| formula | case | method | remark | mean ΔE_rxn from zero up to this coverage [eV] |
|---|---|---|---|---|
| initially bare amorphous InGaZnO4 surface after substitution of 2 Br for each of 0.9 O atoms per nm² | reaction O(surface) + 2 HBr(g) → 2 Br(surface) + H2O(g), 1.16 nm^2 surface supercell | HSE06//r²SCAN+rVV10 | not checked against measurements; one patch of a glass that a learned potential made | -3.17 |